formula & space group & theory & result \\
\hline
Ba2Zn2As2O & C2/m & DFT (r2SCAN) & principal EFG component Vzz at the O site 7.27 ×10²¹ V/m²; O quadrupolar asymmetry parameter ηQ 0.01; magnitude of e²qQ/h at the O site 4.50 MHz; highest-frequency O NQR line 1.35 MHz \\
vanadyl phosphate & P4/nmm & r2SCAN+rVV10 & me* (∥ ab) 2.0 m₀; effective electron mass in the c direction 6.2 m₀ \\
titanite-type CaSi2O5 & C2/c & DFT (r2SCAN) & electron effective mass along an axis tilted 8 degrees from [10−1] 0.42 m₀; electron effective mass perpendicular to that direction 0.51 m₀ \\
Rb3Pu3SnSe8 & R-3m & r2SCAN+rVV10 & volume 32.8 A^3/atom \\
ErPaV2O8 & I-4 & DFT (r2SCAN) & volume 11.7 A^3/atom \\
CaPuO2Br & P2_1/m & DFT (r2SCAN) & separation of the two highest valence bands in the VBM spin channel 0.00 eV \\
La2Bi2O7 & P21 & DFT (r2SCAN) & linear pressure coefficient of Eg -12.5 meV/GPa; calculated slope of Eg versus the natural logarithm of volume 1.31 eV; calculated slope of the minimum direct gap vs. ln(V/V0) 1.31 eV; bulk modulus B 105 GPa \\
C3H3O2N4I & P-1 & r2SCAN + SOC & r²SCAN bandgap including SOC 2.11 eV \\